Simulation summary

Compound; Symmetry; Case; measured; Theory; Remark; Result
cubic CoHfRuZr(110) surface; F-43m; slab thickness = 6.7 Å; -; DFT (PBEsol); -; workfunction 4.27 eV
monoclinic LuPo6Rb3Sc2; C2/m; -; -; hybrid DFT (HSE06); -; volume 37.6 Å^3/atom
MgTiCuIn; P4mm; -; -; DFT (PBEsol); -; lowest optical phonon frequency at Γ (imaginary shown as negative) 95.62 cm⁻¹
β-Li3PO4; Pmn21; Br substituting for O (site 3 of 3), 1 in 16; -; DFT (PBEsol); -; "total spin moment per cell 0.999 μ_B; largest atomic spin magnetic moment 0.260 μ_B"
MgMnCu2S4; I-42m; (100) surface, 8.0 Å film; -; hybrid DFT (HSE06); -; magnetization M 0.38 μB per atom
cubic Al2CuNi(110) surface; Fm-3m; slab thickness = 8.2 Å; -; hybrid DFT (HSE06); doubtful: it includes the strain energy of another functional's geometry; surface energy γ 1.44 J m-2
monoclinic KLiTe2Zn(100) surface; C2/m; slab thickness = 6.0 Å; -; hybrid DFT (HSE06); -; ionisation energy 4.22 eV
W4Mo4SeSTe14; P1; -; -; hybrid DFT (HSE06); -; theoretical bandgap energy 1.05 eV
monoclinic HfPt4S2Se8; Cm; nanosheet, layer count 2; -; HSEsol; doubtful; electron affinity (EA) 4.65 eV
cubic CoGaGe(110) surface; F-43m; slab thickness = 11.8 Å; -; WC; -; workfunction 4.68 eV
Bi2InS4Cl; C2/m; Pb substituting for Bi, 1 in 6; -; DFT (LDA); doubtful: the moment doesn't fit the electron count, so bands are partly filled on this k-mesh; "theoretical widest DOS gap near the Fermi level E_F 1.367 eV; theoretical energy of the lowest unoccupied state relative to the highest occupied state 0.000 eV"
monoclinic Fe3Ni5Pt2; P2/m; -; -; DFT (r2SCAN); -; "DOS within ~0.4 eV of E_F 0.747 states/eV per atom; spin polarization ratio near the Fermi energy -55.49 %; largest atomic spin magnetic moment 3.066 μ_B"
hexagonal Cu3Ni2Pt(11-20) surface; P-6m2; slab thickness = 6.4 Å; -; hybrid DFT (HSE06); -; magnetization M 0.34 μB per atom
orthorhombic AgPS; Pnma; -; -; DFT (PBEsol); -; theoretical energy of the lowest unoccupied state relative to the highest occupied state 0.034 eV
orthorhombic AsBi3La4O4Ti2Zn2; Fmm2; -; -; HSEsol; -; theoretical bandgap energy 0.00 eV
rhombohedral HfN4NbZr2; R-3m; substitutional C on the N site (C_N) (next to 3 Hf and 3 Zr), 25% C doping; -; SG4; -; DOS within ~0.4 eV of E_F 0.300 states/eV per atom
orthorhombic C6NbTa4Ti; Pmm2; substitutional Sn on the Nb site (Sn_Nb), on 1 of 4 sublattice sites; -; SevenNet-0 (machine-learned potential); -; energy of substitution 4.49 eV
CdS; R3m; -; CdS (P63mc): band gap 2.41 eV; r²SCAN+D3(BJ); -; theoretical bandgap energy 1.64 eV
trigonal LaMgPt; P31m; neutral N in an interstitial position (N_i), supercell of 27 atoms; -; HSE12s; -; DOS within ~0.4 eV of E_F 0.554 states/eV per atom
orthorhombic MoNbS4; Pmmn; -; -; rev-vdW-DF2; -; DOS within ~0.4 eV of E_F 0.548 states/eV per atom
tetragonal NbZr2; P4/nmm; -; -; r²SCAN+SOC; -; DOS within ~0.4 eV of E_F 1.373 states/eV per atom
rhombohedral HgO3Si; R-3c; -; -; DFT (PBEsol); -; m_e* 0.26 m_e
trigonal AgIn5Ni2Pd2(11-20) surface; P3m1; slab thickness = 6.6 Å; -; optPBE-vdW; doubtful: it includes the strain energy of another functional's geometry; surface energy γ 0.89 J m-2
LuAgTe2; P-421m; (101) surface, 7.7 Å film; -; hybrid DFT (HSE06); -; theoretical E_g (direct) 2.173 eV
AgRhTi4; -; (110) thin film, thickness ≈ 8 Å, Au substituted for the outermost Rh; -; DFT (r2SCAN); -; magnetization M 0.34 μB per atom
γ-As2Rh2Sr; -; substitutional Sn on the As site (Sn_As), on 1 of 10 sublattice sites; -; DFT (r2SCAN); -; DOS within ~0.4 eV of E_F 0.626 states/eV per atom
PdAgF4; P21/c; (001) surface, 8.4 Å film; -; hybrid DFT (HSE06); doubtful: a missing or small moment may come from starting with too little spin, or none; DOS within ~0.2 eV of E_F 0.430 states/eV per atom
orthorhombic BiCu3S4; Pmn21; -; -; DFT (PBEsol); -; formation energy -0.25 eV/atom
monoclinic Ge5NbSi3Ti3; P2; neutral vacant Ge site (Va_Ge) (next to 8 Ge, 2 Nb, 1 Si and 3 Ti), supercell of 36 atoms; -; DFT (PBEsol); -; DOS within ~0.4 eV of E_F 0.417 states/eV per atom
WPt2Ni2; C2/m; neutral H interstitial, 30-atom cell; -; DFT (r2SCAN); -; maximum atomic displacement in the host lattice 0.088 Å
monoclinic Cd2Rb2SSe2; C2/m; -; -; DFT (r2SCAN); doubtful; directionally averaged hole effective mass (harmonic mean) 0.764 m_e
orthorhombic Sb2SeSn4Te; Fmm2; neutral Te on the Sn site (Te_Sn) (next to 2 Sb, 2 Se and 2 Te), supercell of 32 atoms; -; DFT (r2SCAN); -; DOS within ~0.4 eV of E_F 0.398 states/eV per atom